DFT results

At the r2SCAN+rVV10 level, Rb₂UGeTe₄ (P2/m) shows an occupation n_4p per Rb atom of 6.0, a centre of gravity of the occupied Rb 4p states with respect to the top of the valence band of -11.66 eV, an occupation n_6d per U atom of 2.4, an occupation n_5f per U atom of 2.9, a centre of gravity of the occupied U 5f states with respect to the top of the valence band of -0.78 eV and an occupation n_4s per Ge atom of 1.9. At the r²SCAN level, Y₂InSi (P2₁/m) shows a mean Y Bader volume of 17.9 Å^3, a mean In Bader volume of 33.4 Å^3 and a mean Si Bader volume of 31.1 Å^3. According to r2SCAN+rVV10, Cs₂CeAu₂Se₄ (C2/m) has an energy above the convex hull of 59 meV/atom, an E_coh of 3.88 eV atom⁻¹, a density of 6.94 g/cm3 and a formation energy with SOC of -1.169 eV atom⁻¹. At the r²SCAN level, Mg₃PtIn (C2/m) shows a width of the hyperbolic frequency range of 0.00 eV and a mean imaginary part of the interband dielectric function from 800 to 2500 nm of 44. According to r2SCAN+rVV10, FrNaAg₂Po₂ (P3̄m1) has a conduction-band density-of-states effective mass of 0.040 m0, an effective conduction band density of states (300 K) of 2e+17 cm^-3, an energy distance from the lowest conduction band to the next of 0.57 eV, a hole effective mass of 0.45 m0, a DOS effective mass m*_DOS (holes) of 0.93 m0 and a VB effective density of states at 300 K of 2.3e+19 cm^-3. At the r²SCAN level, CsRbSn2As2 (P3m1) shows a band gap Eg neglecting spin-orbit coupling (r2SCAN) of 0.58 eV. At the r2SCAN+rVV10 level, Ba₂CaBi₂ (Cmc2₁) shows an elastic stiffness constant C11 of 53.0 GPa, an elastic stiffness constant C12 of 20.9 GPa, an elastic stiffness constant C13 of 21.0 GPa, an elastic stiffness constant C22 of 42.9 GPa, an elastic stiffness constant C23 of 19.0 GPa and an elastic stiffness constant C33 of 26.7 GPa. According to r2SCAN+rVV10, NaAc₂PaSe₆ (R3) has an energy above the convex hull of 85 meV/atom, an E_coh of 5.08 eV atom⁻¹, a density of 6.23 g/cm3 and a formation energy with SOC of -1.901 eV atom⁻¹. According to r²SCAN, ZrTa₂N (P4/nmm) has a volume-normalized absorption cross section of a small nanosphere in water (400–700 nm) of 20 μm²/μm³ and a volume-normalized absorption cross section of a small nanosphere in water (700–1350 nm) of 4.2 μm²/μm³. According to r2SCAN+U, W₃O₈ (Pbam) has a bulk modulus of 193 GPa. According to r²SCAN, W₂MoCr (P4/mmm) has an unscreened Drude plasma energy of 5.72 eV, a lowest-energy plasmon of 15.82 eV, a solar absorptance of an opaque sample of 36 %, a visible transmittance T_vis at a film thickness of 10 nm of 15 %, a width of the hyperbolic frequency range of 0.00 eV and a mean imaginary part of the interband dielectric function from 800 to 2500 nm of 59. According to GW (G0W0 from r2SCAN), Cd₃PCl₃ (P3̄m1) has a calculated electronic band gap of 3.39 eV. In the lab, Cd3PCl3 (phase not stated) shows an optical gap of 2.7 eV (UV-visible absorption). According to r²SCAN, Ag₅Zn₄Sn (P4/mmm) has an Im ε_inter at ħω = 3 eV of 7.8 and an Im ε_inter at ħω = 5 eV of 3.2. At the r2SCAN + spin-orbit coupling level, PbLu₂S₄ (Pnma) shows a valence-band spin splitting of 0.00 meV, a coefficient α of the SOC-induced valence-band spin splitting of 0.00 eV Å, a spin splitting of the conduction band of 0.00 meV and a conduction band spin splitting parameter αc of 0.00 eV Å. According to r²SCAN, Zn₉Ga₂Al (P4/mmm) has a color coordinate L* of 91, a CIE a* of 6, a CIE b* of -2 and a chroma C* of 7. At the r²SCAN level, Ti₉In₂Ga (P4/mmm) shows an Im ε_inter at ħω = 0.5 eV of 20, an Im ε_inter at ħω = 0.75 eV of 27, an Im ε_inter at ħω = 1 eV of 31, an Im ε_inter at ħω = 1.25 eV of 30, an Im ε_inter at ħω = 1.5 eV of 31 and an Im ε_inter at ħω = 2 eV of 24. At the r²SCAN level, BaPt₃GeSb (Cmcm) shows a total DOS at the Fermi energy calculated with SOC of 0.37 per eV per atom. At the r2SCAN+U level, CdNiGa₄O₈ (R3m) shows a valence-band hole effective mass within the ab plane of 5.7 m0. At the HSE level, C19H18N2 (P-1) shows a calculated minimum direct band gap of 3.23 eV and a calculated band gap including spin-orbit coupling of 3.22 eV. According to r²SCAN, MgAg₆Zn₂ (C2/c) has an Ag 4d PDOS at EF (states/eV/Ag atom) of 0.035 and a Zn 3d PDOS at EF (states/eV/Zn atom) of 0.004. At the r²SCAN level, Y₃NiPt₂In₃ (P6̄2m) shows a worst-axis ρ0λ of 21.0 ×10⁻¹⁶ Ω m². At the r²SCAN level, ScFe₂B₂ (I4/mmm) shows an Im ε_inter at ħω = 0.5 eV of 41, an Im ε_inter at ħω = 0.75 eV of 43, an Im ε_inter at ħω = 1 eV of 32, an Im ε_inter at ħω = 1.25 eV of 30, an Im ε_inter at ħω = 1.5 eV of 25 and an Im ε_inter at ħω = 2 eV of 24. At the r²SCAN level, Zr5Al3S (P63/mcm) shows an incompressibility K of 116 GPa. At the r²SCAN level, Be₂SnSiAs₄ (I4̄) shows a bulk modulus divided by modulus of rigidity of 1.40, a P-wave velocity VP of 5.58 km/s, a transverse speed of sound of 3.37 km/s, a mean acoustic wave velocity of 3.73 km/s, a Debye temperature TD of 405 K and an amorphous limit of the lattice thermal conductivity of 0.91 W/m-K. According to r²SCAN, Ag₃Pd₃Se₈ (R3̄m) has an Ag 4d PDOS at EF (states/eV/Ag atom) of 0.32, a Pd 4d PDOS at EF (states/eV/Pd atom) of 0.47 and a Se 4p PDOS at EF (states/eV/Se atom) of 0.74. At the r²SCAN level, SrMnSn (P4/nmm) shows a magnetization M of 0.00 Bohr magnetons per atom. According to r²SCAN, Sc₂FeRuRh₄B₂ (P4/mbm) has a shear modulus of elasticity of 113 GPa, an E of 289 GPa, a Poisson's ratio (μ) of 0.28, a density of 8.66 g/cm3, an incompressibility K of 217 GPa and a Ranganathan–Ostoja-Starzewski anisotropy index of 0.03. At the r²SCAN level, Rb2Ti4H3F21 (P-1) shows a shear modulus of elasticity of 6.7 GPa, an E of 17.0 GPa, a Poisson's ratio (μ) of 0.27, a density of 2.84 g/cm3, an incompressibility K of 11.1 GPa and a Ranganathan–Ostoja-Starzewski anisotropy index of 2.7. According to r²SCAN, Ca3Pt2Au (P4/mmm) has an unscreened Drude plasma energy of 5.23 eV, a minimum unscreened plasma energy over polarizations of 5.02 eV, a lowest-energy plasmon of 10.87 eV, a LSPR quality factor −ε′/ε″ (λ = 633 nm) of 1.2, a solar absorptance of an opaque sample of 34 % and a visible transmittance T_vis at a film thickness of 10 nm of 36 %. According to r²SCAN, SrScIrO₆ (P312) has a color coordinate L* of 62, a CIE a* of 1, a CIE b* of -3 and a chroma C* of 3. At the r²SCAN level, Nb₂Rh₂InBi (I4̄2d) shows a bulk modulus divided by modulus of rigidity of 2.67, a P-wave velocity VP of 4.89 km/s, a transverse speed of sound of 2.44 km/s, a mean acoustic wave velocity of 2.74 km/s, a Debye temperature TD of 300 K and an amorphous limit of the lattice thermal conductivity of 0.74 W/m-K. At the r²SCAN level, Pd₂InGa₂ (P3̄m1) shows an Im ε_inter at ħω = 0.5 eV of 26, an Im ε_inter at ħω = 0.75 eV of 15, an Im ε_inter at ħω = 1 eV of 18, an Im ε_inter at ħω = 1.25 eV of 15, an Im ε_inter at ħω = 1.5 eV of 15 and an Im ε_inter at ħω = 2 eV of 26.